Calculated properties

formula	case	functional	mean coordination bond length ⟨In–N(ring)⟩ [Å]	d$_{avg}$(In–OH) [Å]	average In–O distance to the coordinated water molecules [Å]	count of donated hydrogen bonds to outer-sphere water	number of hydrogen bonds accepted from outer-sphere water molecules
aqueous-phase [In(C$_{2}$H$_{3}$N$_{3}$)(OH)(H$_{2}$O)$_{4}$]2+	octahedral, singlet, ligand bound by 1 ring N, protonated at ring N; ligand, in any protonation state: 1,2,3-triazole	B3LYP-D4/C-PCM with 12 explicit outer waters	2.252	2.097	2.225	10	4